Simulation summary

Formula; Case; Theory; Remark; Initial-state O 1s binding energy relative to the average for oxygen in the defect-free film [eV]; Initial-state chemical shift of the O 1s XPS binding energy from the same atom's defect-free value [eV]
InGaZnO₄ (amorphous, quench rate = 3 K/ps); "O atom (bonded to 1 In, 1 Ga and 2 Zn; 3.73 Å from the defect) at interstitial H (charge -1; as a hydroxyl; nearest metals Zn at 2.3 Å, Zn at 2.5 Å, In at 2.6 Å, In at 2.6 Å and Ga at 3.0 Å)"; r2SCAN meta-GGA; "not checked against measurements; a learned potential made the glass; it may ionize in a larger cell; metals trap two of the electrons, and in HSE06 such forms are almost never as stable as charge +1; without the cell's charged background, about 0.2 eV higher per unit of positive charge; with the core hole its sign may differ"; -0.11; -0.34
a-In-Ga-O (cation ratio In:Ga = 3:1); "O atom (bonded to 4 In; 3.02 Å from the defect) at an O vacancy holding two H (charge +2; as one H on metal and a hydroxyl; the missing O was bonded to 3 In; nearest metals In at 1.8 Å, In at 2.2 Å, In at 2.3 Å, In at 3.7 Å and In at 3.7 Å)"; r2SCAN meta-GGA; "not checked against measurements; a learned potential made the glass; without the cell's charged background, about 0.2 eV higher per unit of positive charge; with the core hole its sign may differ"; 0.36; 0.01
amorphous InGaZnO_x (In/Ga/Zn molar ratio 1/1/2); "O atom (bonded to 2 In and 1 Zn; to 2 In and 2 Zn without the defect; 3.64 Å from the defect) at an O vacancy (charge +2; the missing O was bonded to 2 Ga and 1 Zn; nearest metals Ga at 1.7 Å, Zn at 1.9 Å, Ga at 1.9 Å, Zn at 3.3 Å and In at 3.3 Å)"; r2SCAN meta-GGA; "not checked against measurements; a learned potential made the glass; the structure isn't a minimum in HSE06; includes a lasting rearrangement of the glass; without the cell's charged background, about 0.2 eV higher per unit of positive charge; with the core hole its sign may differ"; -0.50; -0.28
amorphous In-Ga-Zn oxide (In:Ga:Zn = 4:2:3); "O atom (neighbours Zn at 1.95 Å (which has 5 O), In at 2.04 Å (5 O), In at 2.12 Å (6 O); 2.78 Å from the defect) at an O vacancy (charge 0; the missing O was bonded to 4 In; nearest metals In at 2.2 Å, In at 2.2 Å, In at 2.4 Å, In at 2.4 Å and In at 3.1 Å)"; r2SCAN meta-GGA; "not checked against measurements; a learned potential made the glass; with the core hole its sign may differ"; -0.75; -0.47
a-In-Zn-O (cation ratio In:Zn = 1:2); "O atom (bonded to 4 In; 3.50 Å from the defect) at interstitial H (charge -1; as a hydroxyl; nearest metals Zn at 2.4 Å, In at 2.4 Å, In at 2.8 Å, Zn at 3.0 Å and In at 3.0 Å)"; r2SCAN meta-GGA; "not checked against measurements; a learned potential made the glass; it may ionize in a larger cell; metals trap two of the electrons, and in HSE06 such forms are almost never as stable as charge +1; without the cell's charged background, about 0.2 eV higher per unit of positive charge; with the core hole its sign may differ"; 0.34; -0.09
a-In-Zn-O (cation ratio In:Zn = 1:3); "O atom (bonded to 1 In and 3 Zn; 3.12 Å from the defect) at an O vacancy holding one H (charge +1; as H on metal; the missing O was bonded to 1 In and 3 Zn; nearest metals Zn at 1.9 Å, Zn at 1.9 Å, Zn at 2.5 Å, In at 2.7 Å and In at 3.3 Å)"; r2SCAN meta-GGA; "not checked against measurements; a learned potential made the glass; the structure isn't a minimum in HSE06; without the cell's charged background, about 0.2 eV higher per unit of positive charge; with the core hole its sign may differ"; -0.20; -0.05
amorphous InGaZnO_x (In/Ga/Zn molar ratio 3/1/1); "O atom (bonded to 4 In; 2.37 Å from the defect) at an O vacancy holding one H (charge +1; as H on metal; the missing O was bonded to 2 In and 1 Zn; nearest metals In at 1.8 Å, Zn at 1.9 Å, In at 2.1 Å, In at 3.3 Å and Zn at 3.4 Å)"; r2SCAN meta-GGA; "not checked against measurements; a learned potential made the glass; includes a lasting rearrangement of the glass; without the cell's charged background, about 0.2 eV higher per unit of positive charge; with the core hole its sign may differ"; 0.30; 0.10
a-In-Ga-O (cation ratio In:Ga = 2:1); "O atom (bonded to 4 In; 2.70 Å from the defect) at interstitial H (charge -1; as a hydroxyl; nearest metals In at 2.5 Å, Ga at 2.5 Å, In at 2.6 Å, In at 2.6 Å and In at 2.9 Å)"; r2SCAN meta-GGA; "not checked against measurements; a learned potential made the glass; it may ionize in a larger cell; metals trap two of the electrons, and in HSE06 such forms are almost never as stable as charge +1; includes a lasting rearrangement of the glass; without the cell's charged background, about 0.2 eV higher per unit of positive charge; with the core hole its sign may differ"; -0.47; -0.26
a-In-Zn-O (cation ratio In:Zn = 1:1); "O atom (bonded to 1 In and 3 Zn; 3.51 Å from the defect) at interstitial H (charge -1; as a hydroxyl; nearest metals Zn at 2.4 Å, Zn at 2.4 Å, Zn at 2.5 Å, In at 2.7 Å and In at 3.0 Å)"; r2SCAN meta-GGA; "not checked against measurements; a learned potential made the glass; it may ionize in a larger cell; metals trap two of the electrons, and in HSE06 such forms are almost never as stable as charge +1; without the cell's charged background, about 0.2 eV higher per unit of positive charge; with the core hole its sign may differ"; -0.44; -0.03
amorphous InGaZnO_x (In/Ga/Zn molar ratio 3/1/2); "O atom (bonded to 2 In and 2 Zn; 3.32 Å from the defect) at an O vacancy holding one H (charge +1; as H on metal; the missing O was bonded to 3 In and 1 Ga; nearest metals In at 2.0 Å, In at 2.2 Å, In at 2.3 Å, Ga at 2.8 Å and Zn at 3.2 Å)"; r2SCAN meta-GGA; "not checked against measurements; a learned potential made the glass; without the cell's charged background, about 0.2 eV higher per unit of positive charge; with the core hole its sign may differ"; 0.00; 0.05
amorphous InGaZnO_x (In/Ga/Zn molar ratio 1/3/2); "O atom (bonded to 3 Ga; 3.05 Å from the defect) at an O vacancy (charge 0; the missing O was bonded to 2 In and 1 Ga; nearest metals Ga at 1.6 Å, In at 1.7 Å, In at 2.2 Å, Zn at 2.7 Å and Ga at 2.7 Å)"; r2SCAN meta-GGA; "not checked against measurements; a learned potential made the glass; with the core hole its sign may differ"; 0.16; -0.20
amorphous Ga2O3; "O atom (bonded to 3 Ga; 3.29 Å from the defect) (the higher in shift of 2 such) at interstitial H (charge -1; as a hydroxyl; nearest metals Ga at 2.2 Å, Ga at 2.7 Å, Ga at 3.0 Å, Ga at 3.2 Å and Ga at 3.3 Å)"; r2SCAN meta-GGA; "not checked against measurements; a learned potential made the glass; metals trap two of the electrons, and in HSE06 such forms are almost never as stable as charge +1; includes a lasting rearrangement of the glass; without the cell's charged background, about 0.2 eV higher per unit of positive charge; with the core hole its sign may differ"; -0.01; 0.03